Simulation summary

Formula	Space group	Case	Method	Remark	Result
Al$_5$InN$_6$	P3m1	Ge on the In site (Ge$_{In}$), 1 in every 4 substituted	HSE06	doubtful	net spin magnetic moment per cell 0.000 Bohr magnetons; maximum local spin moment 0.000 Bohr magnetons
GeSi$_3$O$_8$	P-4	Al on the Si site (Al$_{Si}$) (site 2 of 2), 1 in every 6 substituted	PBEsol	-	net spin magnetic moment per cell 1 Bohr magnetons; maximum local spin moment 0.147 Bohr magnetons
CdS	R3m	N on the S site (N$_{S}$) (site 3 of 7), 14.3% N doping	PBEsol	-	net spin magnetic moment per cell 0.954 Bohr magnetons; maximum local spin moment 0.515 Bohr magnetons
ordered InGa0.5Al0.5O3	P-6m2, #187	Hg substituting for In, 1 of 6 replaced	PBE	-	net spin magnetic moment per cell 1 Bohr magnetons; maximum local spin moment 0.136 Bohr magnetons
TaNbCoAl	F-43m	W substituting for Nb, 1 in 8	PBEsol	doubtful	net spin magnetic moment per cell 9.732 Bohr magnetons
Al$_3$NP$_2$	P3m1	Ge on the N site (Ge$_{N}$), 1 in every 4 substituted	r2SCAN+D3(BJ)	-	net spin magnetic moment per cell 1 Bohr magnetons; maximum local spin moment 0.253 Bohr magnetons
MoTe$_4$Br	P-1	Cl on the Te site (Cl$_{Te}$) (site 3 of 4), 1 in every 16 substituted	vdW-DF2	doubtful	net spin magnetic moment per cell 1 Bohr magnetons
Ga$_4$Te$_2$SeS	P3m1	neutral Ga vacancy (V$_{Ga}$) (site 4 of 4), 32-site supercell	r2SCAN+rVV10	doubtful	net spin magnetic moment per cell 0.024 Bohr magnetons; maximum local spin moment 0.027 Bohr magnetons
Al$_2$Mg$_3$N$_4$	C2/c	neutral Al vacancy (V$_{Al}$), 36-site supercell	PBEsol	-	net spin magnetic moment per cell 2.924 Bohr magnetons; maximum local spin moment 0.284 Bohr magnetons
Ge$_3$Si$_3$N$_8$	Pm	Al on the Si site (Al$_{Si}$) (site 2 of 3), 1 in every 6 substituted	PBEsol	doubtful: the moment doesn't fit the electron count, so bands are partly filled on this k-mesh	net spin magnetic moment per cell 0.619 Bohr magnetons; maximum local spin moment 0.164 Bohr magnetons
PbHgS2	R3m	Au substituting for Hg, 1 in 7	r2SCAN+rVV10	-	net spin magnetic moment per cell 1 Bohr magnetons; maximum local spin moment 0.196 Bohr magnetons
Al$_2$Ga$_2$PAs$_3$	P1	neutral Ga antisite on the As site (Ga$_{As}$) (site 2 of 3), 32-site supercell	PBE	doubtful: the moment doesn't fit the electron count, so bands are partly filled on this k-mesh	net spin magnetic moment per cell 1.302 Bohr magnetons; maximum local spin moment 0.182 Bohr magnetons
MoSeS	P-3m1	neutral Mo-on-S antisite, under +3.6% of biaxial strain in the (0001) plane (on the ordered crystal's own axes), 24-atom cell	rev-vdW-DF2	-	net spin magnetic moment per cell 2.001 Bohr magnetons; maximum local spin moment 1.188 Bohr magnetons
Ga4P3As	R-3m	neutral Ga vacancy (next to 1 Ga and 3 P), 32-atom cell	PBEsol+D3(BJ)	doubtful: the moment doesn't fit the electron count, so bands are partly filled on this k-mesh	net spin magnetic moment per cell 0.570 Bohr magnetons; maximum local spin moment 0.055 Bohr magnetons
GaSBr	-	As on the S site (As$_{S}$) in a sheet, 12.5% As doping	HSE06	doubtful	net spin magnetic moment per cell 0.500 Bohr magnetons; maximum local spin moment 0.120 Bohr magnetons
VAlC$_2$	P6$_3$mc	Pb on the Al site (Pb$_{Al}$), 1 in every 8 substituted	PBEsol	doubtful	net spin magnetic moment per cell 0.499 Bohr magnetons; maximum local spin moment 0.056 Bohr magnetons
MgCr2O4	I41/amd	Zn substituting for Mg, 1 in 4	LAK	-	net spin magnetic moment per cell 0.000 Bohr magnetons; maximum local spin moment 2.832 Bohr magnetons
GeIn$_3$SbSe$_7$	P3m1	neutral Ge antisite on the In site (Ge$_{In}$) (site 2 of 3), 36-site supercell	rVV10	doubtful	net spin magnetic moment per cell 0.334 Bohr magnetons; maximum local spin moment 0.041 Bohr magnetons
WMoS4	R3m	neutral W vacancy, 24-atom cell	vdW-DF-cx	doubtful	net spin magnetic moment per cell 0.165 Bohr magnetons; maximum local spin moment 0.019 Bohr magnetons
Y4Sb2S3	P-6m2	Ge substituting for Sb (site 1 of 2), 16.7% Ge	PBEsol	doubtful	net spin magnetic moment per cell 0.258 Bohr magnetons; maximum local spin moment 0.051 Bohr magnetons
Hf$_3$N$_2$O$_3$	Cmcm	C on the N site (C$_{N}$), 12.5% C doping	r²SCAN	doubtful	net spin magnetic moment per cell 1 Bohr magnetons; maximum local spin moment 0.441 Bohr magnetons
Ga$_4$TeSe$_3$	P3m1	As on the Se site (As$_{Se}$) (site 2 of 3), 8.33% As doping	LDA	doubtful	net spin magnetic moment per cell 0.000 Bohr magnetons; maximum local spin moment 0.000 Bohr magnetons
Sn2S3Se	Imm2	P substituting for S (site 3 of 3), 1 in 12	PBE+D3(BJ)	-	net spin magnetic moment per cell 1 Bohr magnetons; maximum local spin moment 0.239 Bohr magnetons
V$_2$Si$_3$C$_5$	P3m1	neutral C antisite on the Si site (C$_{Si}$) (site 3 of 3), 40-site supercell	optB86b-vdW	doubtful	net spin magnetic moment per cell 0.882 Bohr magnetons